Simulation summary

formula  case  theory  remark  result
amorphous In-Zn mixed oxide with a molar In-to-Zn ratio of 1:1  O atom (bonded to 2 In and 2 Zn at 1.96 to 2.24 Å), pristine, quenched model 5  HSE06 on r2SCAN geometries  such values missed their lab check; a learned potential made the glass  ¹⁷O quadrupole coupling constant (C_Q) -3.54 MHz
amorphous In-Ga oxide (In:Ga = 1:5)  O atom (bonded to 3 Ga; 2.33 Å from the defect) at an O vacancy (charge +2; the missing O was bonded to 3 Ga; nearest metals Ga at 1.8 Å, Ga at 2.3 Å, Ga at 2.4 Å, Ga at 2.5 Å and In at 3.5 Å)  LAK on r2SCAN geometries  such values missed their lab check; a learned potential made the glass  ¹⁷O quadrupole coupling constant (C_Q) 5.08 MHz
amorphous Ga-Zn mixed oxide with a molar Ga-to-Zn ratio of 1:1  O atom (bonded to 2 Ga and 1 Zn at 1.83 to 1.95 Å), pristine, quenched model 8  r2SCAN  such values missed their lab check; a learned potential made the glass  ¹⁷O quadrupole coupling constant (C_Q) 5.64 MHz; electric field gradient asymmetry parameter 0.49
amorphous In-Zn mixed oxide with a molar In-to-Zn ratio of 5:1  O atom (bonded to 3 In and 1 Zn; 3.37 Å from the defect) at an O vacancy (charge 0; the missing O was bonded to 2 In and 2 Zn; nearest metals In at 1.6 Å, Zn at 1.9 Å, In at 2.2 Å, Zn at 2.7 Å and In at 3.8 Å)  r2SCAN  such values missed their lab check; a learned potential made the glass; it may ionize in a larger cell; the sign means little, as η is near 1  ¹⁷O quadrupole coupling constant (C_Q) 2.79 MHz; electric field gradient asymmetry parameter 0.95
amorphous In-Zn mixed oxide with a molar In-to-Zn ratio of 2:1  O atom (bonded to 3 In and 1 Zn at 1.93 to 2.28 Å), pristine, quenched model 5  r2SCAN  such values missed their lab check; a learned potential made the glass  ¹⁷O quadrupole coupling constant (C_Q) 1.60 MHz; electric field gradient asymmetry parameter 0.82
a-InGaZnO (In:Ga:Zn = 4:1:1)  O atom (bonded to 4 In at 2.19 to 2.22 Å), pristine, quenched model 5  r2SCAN  such values missed their lab check; a learned potential made the glass  ¹⁷O quadrupole coupling constant (C_Q) 3.70 MHz; electric field gradient asymmetry parameter 0.24
amorphous In-Ga-Zn oxide (In:Ga:Zn = 3:2:1)  O atom (bonded to 3 In and 1 Ga; 2.79 Å from the defect) at an O vacancy holding two H (charge +2; as one H on metal and a hydroxyl; the missing O was bonded to 2 In and 1 Ga; nearest metals In at 2.0 Å, In at 2.1 Å, Ga at 2.8 Å, Ga at 3.0 Å and Ga at 3.4 Å)  HSE06 on r2SCAN geometries  such values missed their lab check; a learned potential made the glass  ¹⁷O quadrupole coupling constant (C_Q) -1.57 MHz
amorphous Ga-Zn oxide (Ga:Zn = 5:1)  O atom (bonded to 2 Ga and 1 Zn; 2.91 Å from the defect) at interstitial H (charge -1; as a hydroxyl; nearest metals Zn at 2.2 Å, Ga at 2.6 Å, Ga at 2.7 Å, Ga at 2.8 Å and Ga at 2.9 Å)  LAK on r2SCAN geometries  such values missed their lab check; a learned potential made the glass; metals trap two of the electrons; includes a lasting rearrangement of the glass  ¹⁷O quadrupole coupling constant (C_Q) 5.05 MHz
a-InGaZnO (In:Ga:Zn = 1:1:2)  O atom (bonded to 1 In, 1 Ga and 2 Zn; 3.88 Å from the defect) at an O vacancy holding one H (charge +1; as H on metal; the missing O was bonded to 2 Ga and 1 Zn; nearest metals Ga at 1.8 Å, Zn at 2.2 Å, Ga at 2.9 Å, Zn at 3.1 Å and Zn at 3.2 Å)  LAK on r2SCAN geometries  such values missed their lab check; a learned potential made the glass; includes a lasting rearrangement of the glass  ¹⁷O quadrupole coupling constant (C_Q) 4.88 MHz
amorphous-phase In2O3  O atom (bonded to 4 In; 2.87 Å from the defect) at interstitial H (charge -1; as a hydroxyl; nearest metals In at 2.3 Å, In at 2.7 Å, In at 2.7 Å, In at 2.8 Å and In at 3.1 Å)  r2SCAN  such values missed their lab check; a learned potential made the glass; it may ionize in a larger cell; metals trap two of the electrons, and in HSE06 such forms are almost never as stable as charge +1; includes a lasting rearrangement of the glass; the sign means little, as η is near 1  ¹⁷O quadrupole coupling constant (C_Q) -2.06 MHz; electric field gradient asymmetry parameter 0.95
amorphous In-Zn mixed oxide with a molar In-to-Zn ratio of 1:2  O atom (bonded to 1 In and 3 Zn; 2.51 Å from the defect) at interstitial H (charge -1; as H on metal; nearest metals Zn at 1.6 Å, Zn at 1.7 Å, In at 2.8 Å, Zn at 2.8 Å and Zn at 3.3 Å)  HSE06 on r2SCAN geometries  such values missed their lab check; a learned potential made the glass; usually not the lowest form at this charge  ¹⁷O quadrupole coupling constant (C_Q) -1.73 MHz
amorphous-phase Ga2O3  O atom (bonded to 3 Ga at 1.83 to 1.96 Å), pristine, quenched model 7  r2SCAN  such values missed their lab check; a learned potential made the glass  ¹⁷O quadrupole coupling constant (C_Q) 6.11 MHz; electric field gradient asymmetry parameter 0.44
amorphous In-Ga-Zn oxide (In:Ga:Zn = 1:3:6)  O atom (bonded to 1 In, 1 Ga and 1 Zn; 3.58 Å from the defect) at an O vacancy holding one H (charge -1; as H on metal; the missing O was bonded to 1 In, 1 Ga and 2 Zn; nearest metals Zn at 1.6 Å, Zn at 1.8 Å, Ga at 2.2 Å, In at 2.3 Å and Zn at 2.6 Å)  r2SCAN  such values missed their lab check; a learned potential made the glass; it may ionize in a larger cell; metals trap two of the electrons, and in HSE06 such forms are almost never as stable as charge +1  ¹⁷O quadrupole coupling constant (C_Q) 2.82 MHz; electric field gradient asymmetry parameter 0.47
amorphous Ga-Zn mixed oxide with a molar Ga-to-Zn ratio of 1:2  O atom (bonded to 1 Ga and 3 Zn; 3.64 Å from the defect) at an O vacancy (charge 0; the missing O was bonded to 1 Ga and 3 Zn; nearest metals Zn at 1.4 Å, Zn at 1.8 Å, Zn at 1.8 Å, Ga at 3.2 Å and Zn at 3.2 Å)  HSE06 on r2SCAN geometries  such values missed their lab check; a learned potential made the glass; includes a lasting rearrangement of the glass; the sign means little, as η is near 1  ¹⁷O quadrupole coupling constant (C_Q) -2.74 MHz
a-InGaZnO (In:Ga:Zn = 2:3:1)  O atom (neighbours Ga at 1.92 Å (which has 3 O), Zn at 1.93 Å (4 O), In at 2.17 Å (6 O), In at 2.50 Å (4 O); 2.44 Å from the defect) at an O vacancy holding one H (charge -1; as H on metal; the missing O was bonded to 2 In and 2 Ga; nearest metals In at 1.6 Å, In at 2.1 Å, Ga at 2.2 Å, Ga at 2.3 Å and Zn at 3.4 Å)  r2SCAN  such values missed their lab check; a learned potential made the glass; metals trap two of the electrons, and in HSE06 such forms are almost never as stable as charge +1  ¹⁷O quadrupole coupling constant (C_Q) -2.65 MHz; electric field gradient asymmetry parameter 0.83
amorphous Ga-Zn mixed oxide with a molar Ga-to-Zn ratio of 1:5  O atom (bonded to 4 Zn; 3.39 Å from the defect) at an O vacancy holding one H (charge +1; as H on metal; the missing O was bonded to 1 Ga and 2 Zn; nearest metals Ga at 1.7 Å, Zn at 1.9 Å, Zn at 2.1 Å, Ga at 3.2 Å and Zn at 3.2 Å)  r2SCAN  such values missed their lab check; a learned potential made the glass; the sign means little, as η is near 1  ¹⁷O quadrupole coupling constant (C_Q) 2.53 MHz; electric field gradient asymmetry parameter 0.98